Formula	Symmetry	System	Theory	Remark	Result
BGaAlP₃	Imm2, #44	(010) facet, 3.6 Å thick film	PBE+D3	-	ionization potential 5.18 eV
FeCoAs₂	Pmn2₁, #31	(010) facet, 10.4 Å thick film	PBE	doubtful: it includes the strain energy of another functional's geometry	surface energy 2.08 J/m²
InBNSb	R3m	-	PBEsol	-	lattice constant a 3.617 Å; lattice constant c 18.09 Å
HfTiO₄	P2₁2₁2, #18	neutral Hf vacancy defect, 24-atom host supercell	PBE0	-	theoretical gap between filled and empty levels 2.586 eV; net spin moment of the cell 4 μB; largest spin moment on one atom 0.698 μB
CoNiAl₂	P2₁, #4	(100) facet, 4.6 Å thick film	optB88-vdW	doubtful	density of states within about 0.2 eV of the Fermi level 0.733 states/eV per atom
SnGe₃	P3m1, #156	(112̄0) facet, film thickness: 6.3 Å, termination: H	PBE	-	distance between the film's outermost nuclei other than H 4.314 Å; shortest distance between two atoms other than H 2.483 Å
Li₂Zn	R3m, #160	-	PBE+D4	-	energy of formation -0.02 eV per atom
HfSSe	-	neutral S-on-Se antisite in a sheet, 36-atom cell, from the pure elements	LDA	doubtful: it includes the strain energy of another functional's geometry	defect formation energy -0.54 eV
Na₁₂Au₂CuAgO₈	Amm2, #38	-	PBE	-	bulk modulus 39 GPa
HfZrSi₂	Pmc2₁, #26	(010) facet, 15.7 Å thick film	r2SCAN	-	theoretical band gap 0.00 eV
SiC	P3m1, #156	N-on-C substitution (site 3 of 5), 1-in-20 replacement	WC	doubtful: it includes the strain energy of another functional's geometry	substitution energy -0.61 eV
RbAsF₆	R3̄, #148	(112̄0) facet, 3.8 Å thick film	PBEsol	-	theoretical band gap 5.58 eV